Computed values

| Compound | Space group | System | Functional | Remark | Result |
|---|---|---|---|---|---|
| Tl2O3 | R-3c | - | PBE0 | - | total magnetic moment per atom 0.00 μ_B/atom |
| Sb4Se2S | R-3m | - | r²SCAN+D4 | without spin-orbit coupling | theoretical band gap 0.00 eV |
| Co9Si4B2 | I-42m, tetragonal | - | r²SCAN+DMFT at 600 K with a fixed double counting, paramagnetic, with an assumed rate for phonons | with mostly assumed scattering | electrical resistivity at 600 K from dynamical mean-field theory 102 uOhm cm; DFT+DMFT thermopower S(600 K) -13.2 μV/K |
| MgHgSeS | P3m1, trigonal | temperature: 900, bands: hse06, carriers: electrons, doping: 19 | perturbation theory (r²SCAN) | - | electronic dielectric constant supplied to AMSET 6.2 |
| Sc5GeTe4 | I4/m, tetragonal | - | r²SCAN+rVV10 | - | ratio of the second-largest to the largest principal plasma energy 0.77; solar absorptivity of a planar surface 61 %; visible light transmittance of a film 200 nm thick 0.00 %; plasmonic quality factor −ε1/ε2 at 555 nm 0.00; R(555 nm) 34 %; polarization contrast in reflectance at 555 nm 4 points |
| HfAu | P4/mmm | - | r2SCAN | - | average volume per atom 19.4 Å³/atom |
| HgSiSb2 | I-42d, tetragonal | - | r²SCAN+rVV10 | - | heat of formation 0.13 eV per atom |
| ScGeSe3 | Cmc21, orthorhombic | - | HSE06+D3 | - | theoretical band gap 0.00 eV |
| Nb3Mo3SnGe | R3, rhombohedral | - | r2SCAN | - | spin polarization of the current (negative for minority spin) 0.00 %; minimum plasma frequency over all directions 2.91 eV; plasma frequency maximized over polarization directions 2.95 eV; product of bulk resistivity and electron mean free path 22.5 10⁻¹⁶ Ω m²; product of bulk resistivity and mean free path along the most favourable axis 21.8 10⁻¹⁶ Ω m²; worst-axis ρλ product 22.8 10⁻¹⁶ Ω m² |
| (01-11)-oriented Au2ZnAl2 surface | P-3m1, trigonal | - | r2SCAN | - | electron work function 4.26 eV |
| Sc2Pd3Ga | P-3m1, trigonal | - | G₀W₀@r²SCAN | - | inelastic lifetime τ of 2 eV electrons in the G0W0 approximation 5.5 fs; electron λ_inel (2 eV, G₀W₀) 0.93 nm; electron λ_inel (5 eV, G₀W₀) 0.5 nm; G0W0 hole lifetime at 2 eV 5.4 fs; hot-hole inelastic mean free path λh at 2 eV from one-shot GW 2.3 nm |
| Hf2ZrN4 | C2/m | temperature: 300 | r2SCAN | - | phonon thermal conductivity κph in the direction where it is highest, from the Boltzmann equation with r2SCAN at room temperature 16.76 W/(m·K); average lattice thermal conductivity κL at room temperature without isotope scattering (Boltzmann transport equation, r2SCAN) 12.42 W/(m·K); Γ_4ph/Γ_total of heat-carrying phonons at room temperature (r2SCAN, BTE) 5.3 %; Λ50 at room temperature (phonon BTE, r2SCAN) 42.0 nm; r2SCAN phonon thermal conductivity in the a direction at room temperature from Boltzmann transport theory 9.16 W/(m·K); κ_lat,b (300 K, BTE, r2SCAN) 16.76 W/(m·K) |